First-principles data

According to DD-RSH-CAM with spin-orbit coupling, NaIO3 (sodium iodate) (R3c) has a calculated smallest vertical gap relative to the band gap E_g, both from DD-RSH-CAM of 0.00 eV.

At the DD-RSH-CAM with spin-orbit coupling level, Cs4NiPdSbP3 (Amm2) shows a calculated smallest vertical gap relative to the band gap E_g, both from DD-RSH-CAM of 0.36 eV.

According to DD-RSH-CAM with spin-orbit coupling, NaCd2AlTe4 (Pmn2_1) has a calculated smallest vertical gap relative to the band gap E_g, both from DD-RSH-CAM of 0.00 eV.

At the DD-RSH-CAM with spin-orbit coupling level, Na2SbBr5 (C2) shows a calculated smallest vertical gap relative to the band gap E_g, both from DD-RSH-CAM of 0.04 eV.

According to DD-RSH-CAM with spin-orbit coupling, KCuAl2Te4 (I-4) has a calculated smallest vertical gap relative to the band gap E_g, both from DD-RSH-CAM of 0.00 eV.

At the DD-RSH-CAM with spin-orbit coupling level, ordered Ge0.75Si0.25 (Pmc2_1) shows a calculated smallest vertical gap relative to the band gap E_g, both from DD-RSH-CAM of 0.03 eV.

According to DD-RSH-CAM with spin-orbit coupling, CdI (R3m) has a calculated smallest vertical gap relative to the band gap E_g, both from DD-RSH-CAM of 0.00 eV.

According to DD-RSH-CAM with spin-orbit coupling, Sb2Se5 (antimony pentaselenide) (Ama2) has a calculated smallest vertical gap relative to the band gap E_g, both from DD-RSH-CAM of 0.00 eV.